| crystal | symmetry | functional | remark | mixing energy relative to GaAl3As4 and GaAl3Sb4 in the Amm2 structure [meV atom⁻¹] |
|---|---|---|---|---|
| GaAl3Sb2As2 | Amm2 | revPBE | doubtful: it includes the strain energy of another functional's geometry | 32.60 |
| GaAl3Sb3As | Amm2 | optB88-vdW | doubtful: it includes the strain energy of another functional's geometry | 34.03 |